Computed values

* Ti(C2H5)(CH3)Cl2 adsorbed on Al-terminated γ-TiAl(110): rev-vdW-DF2 adsorbate net charge from Bader charge analysis -1.75 e, ΔΦ_ads at an area of 1.37 nm² per adsorbate -0.03 eV, highest harmonic vibrational frequency of the adsorbate 3011 cm⁻¹
* tricarbonyl(2,3-dimethylbutadiene)ruthenium adsorbed on bare Mo(110), coverage 0.89 per nm², intact: r2SCAN+rVV10 (remark: at best metastable, as a reacted form is lower in r2SCAN+rVV10) Q_Bader(adsorbate), net -3.00 e, work function change upon adsorption -0.76 eV
* cyclo[C(CH3)CH2CH2CH2CH2] adsorbed on Ru(0001): rev-vdW-DF2 adsorbate net charge from Bader charge analysis -0.21 e, ΔΦ_ads at an area of 1.02 nm² per adsorbate -0.97 eV, highest harmonic vibrational frequency of the adsorbate 2990 cm⁻¹
* SiCl2CH3(ads) on NiSi(111) with Ni/Si termination: rev-vdW-DF2 adsorbate net charge from Bader charge analysis -0.12 e, ΔΦ_ads at an area of 1.16 nm² per adsorbate -0.03 eV, highest harmonic vibrational frequency of the adsorbate 3032 cm⁻¹
* NbCl5 on a free-standing MoS2 monolayer, coverage 0.72 per nm², intact: r2SCAN+rVV10 Q_Bader(adsorbate), net -0.02 e, adsorption-induced vacuum level shift -0.18 eV
* atomic iodine adsorbed on the Si-terminated (112) surface of tetragonal MoSi2 with 7.3 preadsorbed silicon atoms per nm², 1.24 nm² cell: rev-vdW-DF2 (remark: the surface itself rearranges; the layer rearranges into a lower form than its reference; the search may have missed a lower arrangement of the layer) adsorbate net charge from Bader charge analysis -0.44 e, adsorption-induced work function change 0.06 eV, highest harmonic vibrational frequency of the adsorbate 127 cm⁻¹
* Rh(acac)(cod) adsorbed on Rh(211) precovered with 11.2 H per nm², 1.78 nm² cell, acac: acetylacetonate, cod: 1,5-cyclooctadiene: rev-vdW-DF2 adsorbate net charge from Bader charge analysis -0.18 e, adsorption-induced work function change -1.18 eV, highest harmonic vibrational frequency of the adsorbate 3043 cm⁻¹
* RuCl2(CO)2* on Al-terminated RuAl(100): rev-vdW-DF2 adsorbate net charge from Bader charge analysis -3.63 e, ΔΦ_ads at an area of 1.07 nm² per adsorbate 1.55 eV, highest harmonic vibrational frequency of the adsorbate 1981 cm⁻¹
* H2O adsorbed on β-Si3N4(0001) carrying 6.0 Cl atoms and 6.0 NH groups per square nanometre, coverage 0.67 per nm², intact: r2SCAN+rVV10 (remark: at best metastable, as a reacted form is lower in r2SCAN+rVV10) Q_Bader(adsorbate), net -0.01 e, adsorption-induced vacuum level shift 0.11 eV
* Si2H6 adsorbed on bare W(110), coverage 0.88 per nm², intact: r2SCAN+rVV10 (remark: partly dissociated, with a bond stretched by over 18%; at best metastable, as a reacted form is lower in r2SCAN+rVV10; some Bader basins are ill defined) Q_Bader(adsorbate), net -1.12 e
* Ru(acac)3/Cu(111) (bare surface), coverage 0.67 per nm², intact: r2SCAN+rVV10 Q_Bader(adsorbate), net -0.50 e, work function change upon adsorption -1.26 eV, magnitude of the net Hirshfeld spin moment on the adsorbate 0.00 μB
* cyclo[CH2CHCHCHCHCH] adsorbed on Ir(111): rev-vdW-DF2 adsorbate net charge from Bader charge analysis -0.04 e, ΔΦ_ads at an area of 1.03 nm² per adsorbate -1.25 eV, highest harmonic vibrational frequency of the adsorbate 3043 cm⁻¹
* SiH2I2/Ge(100)-(2×1)-H (one H bonded to each dimer atom), coverage 0.78 per nm², intact: r2SCAN+rVV10 Q_Bader(adsorbate), net 0.01 e, adsorption-induced vacuum level shift -0.19 eV
* Pt(MeCp)Me3 adsorbed on Si(100)-(2×1), with one OH and one H on each dimer, and every OH on the same side of the row, coverage 0.85 per nm², intact: r2SCAN+rVV10 Q_Bader(adsorbate), net 0.02 e, adsorption-induced vacuum level shift -0.16 eV
* Al(N(CH3)2)Cl/IrAl(110) (Al/Ir termination): rev-vdW-DF2 adsorbate net charge from Bader charge analysis 0.47 e, ΔΦ_ads at an area of 1.02 nm² per adsorbate -0.17 eV, highest harmonic vibrational frequency of the adsorbate 2987 cm⁻¹
* acetic acid adsorbed on bare β-Ga2O3(010), coverage 0.73 per nm², intact: r2SCAN+rVV10 (remark: the surface is metastable, as it has a lower form; at best metastable, as a reacted form is lower in r2SCAN+rVV10; a bond of the surface opens) Q_Bader(adsorbate), net -0.14 e, adsorption-induced vacuum level shift -0.12 eV
* W(CO)6 adsorbed on α-cristobalite SiO2(101) with 2.4 OSiMe3 and 2.4 OH per nm², coverage 0.61 per nm², intact: r2SCAN+rVV10 (remark: one of several forms of this termination) Q_Bader(adsorbate), net -0.03 e, adsorption-induced vacuum level shift 0.08 eV
* OH surface species on C54-TiSi2(131) with Si and Ti in the outermost layer (axis lengths a < b < c): rev-vdW-DF2 adsorbate net charge from Bader charge analysis -0.56 e, ΔΦ_ads at an area of 1.11 nm² per adsorbate -0.10 eV, highest harmonic vibrational frequency of the adsorbate 3794 cm⁻¹
* CH3C adsorbed on N/Ti-terminated TiN(100): rev-vdW-DF2 adsorbate net charge from Bader charge analysis -0.24 e, ΔΦ_ads at an area of 1.07 nm² per adsorbate 0.08 eV, highest harmonic vibrational frequency of the adsorbate 2996 cm⁻¹
* Sn(NMe2)4 adsorbed on a free sheet of graphene, coverage 0.77 per nm², intact: r2SCAN+rVV10 Q_Bader(adsorbate), net 0.01 e, work function change upon adsorption -0.20 eV
* SiMe3(OMe) adsorbed on bare RuO2(110), coverage 0.85 per nm², intact: r2SCAN+rVV10 (remark: the slab's magnetism is unchecked; the slab's magnetism is probably much exaggerated; at best metastable, as a reacted form is lower in r2SCAN+rVV10) Q_Bader(adsorbate), net 0.18 e, work function change upon adsorption -1.13 eV, magnitude of the net Hirshfeld spin moment on the adsorbate 0.02 μB
* BF3 adsorbed at the fluorinated (0001) face of α-Al2O3, 15.3 bridging F per square nanometre, coverage 0.73 per nm², intact: r2SCAN+rVV10 Q_Bader(adsorbate), net 0.00 e, adsorption-induced vacuum level shift 0.00 eV
* CH4/a-InGaZnO4, clean amorphous surface, coverage 0.86 per nm², intact: r2SCAN+rVV10 (remark: one small patch, and a learned potential made the glass) Q_Bader(adsorbate), net 0.04 e, adsorption-induced vacuum level shift -0.34 eV
* CF3 adsorbed on the clean Co(0001) surface, coverage 1.19 per nm², intact: r2SCAN+rVV10 Q_Bader(adsorbate), net -0.54 e, work function change upon adsorption 0.35 eV, magnitude of the net Hirshfeld spin moment on the adsorbate 0.05 μB